DFT results

The complex formed by a missing As atom and a missing Ga atom in zinc-blende gallium arsenide (F-43m, #216) (charge +1, spin 1/2, about Cs symmetry, nucleus: As with 3 Ga at 2.45 Å, with the most spin) was studied in DD-PBE0 on HSE06 geometries (remark: sensitive to the k-mesh; the isotropic part lacks core polarization), where its isotropic ⁷⁵As hyperfine coupling a equals 296 MHz and its axial ⁷⁵As hyperfine coupling b (A∥ = a + 2b) equals 125 MHz.